DFT results

amorphous SiO2 with 4.1 OH per 100 Å² of surface, reaction O-H* + Hf(NMe2)4 → O-Hf(NMe2)3* + HNMe2 (Hf(NMe2)4 = tetrakis(dimethylamido)hafnium) at a full inhibitor layer of butanoic acid (bound by nPrCOOH + OH* → C4H7O2* + H2O; 3.4 per nm²), 1.45 nm² cell / HSE06-D3(BJ)//r²SCAN+rVV10 (remark: not checked against measurements; an unconfirmed saddle; one patch of a glass that a learned potential made; the slab has a lower form) / transition-state energy (relative to the separated reactants): 0.55 eV / activation barrier (from the adsorbed state): 1.39 eV
bare Ru(0001), reaction HfCl4 → HfCl4* (between the inhibitors) at a full inhibitor layer of pivalic acid (bound by tBuCOOH → C5H9O2* + ½ H2; 3.8 per nm²), less one molecule per cell,, 1.57 nm² cell / rev-vdW-DF2//r²SCAN+rVV10 (remark: not checked against measurements; the inhibitors move aside, over an unknown barrier; the top may be a constrained point on the way into the layer) / transition-state energy (relative to the separated reactants): 0.27 eV / activation barrier (from the adsorbed state): 0.72 eV
amorphous Si3N4 with surface densities of 4.3 NH2 and 4.3 NH per nm², reaction [C5H7O2]* + HfCp(OMe)3 → OMe* + [C5H7O2]Hf(C5H5)(OMe)2 (HfCp(OMe)3 = (cyclopentadienyl)trimethoxohafnium) at a full inhibitor layer of acetylacetone (enol) (bound by Hacac + NH2* → C5H7O2* + NH3; 3.4 per nm²), less one molecule per cell,, 1.16 nm² cell / ωB97M-V//r²SCAN+rVV10 (remark: not checked against measurements; an unconfirmed saddle; its edge-sharing tetrahedra may be unusually reactive; one patch of a glass that a learned potential made; the slab has a lower form) / transition-state energy (relative to the separated reactants): 1.77 eV / activation barrier (from the adsorbed state): 2.61 eV
amorphous HfO2 with 6.7 OH per nm², reaction [C6H13S]* + Hf(NMe2)4 → NMe2* + [C6H13S]Hf(NMe2)3 (Hf(NMe2)4 = tetrakis(dimethylamido)hafnium) at a full inhibitor layer of hexanethiol (bound by HexSH + OH* → C6H13S* + H2O; 4.2 per nm²), 1.19 nm² cell / rev-vdW-DF2//r²SCAN+rVV10 (remark: not checked against measurements; from a constrained structure, not a true saddle; one patch of a glass that a learned potential made; the constraint may raise the top; the products lie above the transition state) / transition-state energy (relative to the separated reactants): 1.64 eV